DFT results

niobium(V) oxide (Pbam, #55), +1.5% biaxial strain in the (010) plane, other dimensions held by PBE (remark: doubtful) => hole mass (harmonic mean over directions) 5.491 m_e
moschelite (mercury(I) iodide), at 1 GPa by rev-vdW-DF2 => hole mass (harmonic mean over directions) 0.439 m_e
Al3 As2 P1 (Imm2, #44), -1.5% uniaxial strain along [010] by r2SCAN => hole mass (harmonic mean over directions) 0.302 m_e
monoclinic aluminium niobate, +4.5% biaxial strain in the (100) plane, other dimensions held by PBE (remark: doubtful) => hole mass (harmonic mean over directions) 4.320 m_e
Mg1 O6 Sn2 Zn1 (R3, #146), at 6 GPa by r2SCAN => hole mass (harmonic mean over directions) 2.005 m_e
sodium aluminum hydride (P4_2/nmc, #137) by AM05 => hole mass (harmonic mean over directions) 1.121 m_e
Fe1 Hf2 K1 O6 (Amm2, #38) by PBE+U => hole mass (harmonic mean over directions) 1.790 m_e, largest spin moment on one atom 4.163 μB
NaLiNb2O6 (R3), -0.8% biaxial strain in the (11-20) plane by PBE => hole mass (harmonic mean over directions) 3.259 m_e, energy relative to the unstrained cell 0.992 meV/atom, mean in-plane stress, positive in tension -1.544 GPa
Bi1 Ga1 O4 (P3_121, #152), +1.5% biaxial strain in the (0001) plane by PBE (remark: doubtful) => hole mass (harmonic mean over directions) 5.459 m_e
ordered CdSe0.4Te0.6 (I-4m2, #119) by AM05+U => hole mass (harmonic mean over directions) 0.135 m_e
S8 Se2 Sn4 Zr1 (P3m1, #156), +1.5% biaxial strain in the (0001) plane by r2SCAN+rVV10 => hole mass (harmonic mean over directions) 0.715 m_e
As1 Na1 (P2_12_12_1, #19), at 1 GPa by LDA => hole mass (harmonic mean over directions) 0.558 m_e
Al1 In1 O3 (R3, #146), +1.5% biaxial strain in the (0001) plane by PBEsol (remark: doubtful) => hole mass (harmonic mean over directions) 2.829 m_e
Mg3CdO4 (Cm) by r2SCAN => hole mass (harmonic mean over directions) 2.323 m_e
Li3Bi (P63/mmc), -2.4% uniaxial strain along [0001] by GLLB-SC => hole mass (harmonic mean over directions) 0.310 m_e
dicesium trisulfide (Cmc2_1, #36) by TPSS => hole mass (harmonic mean over directions) 3.782 m_e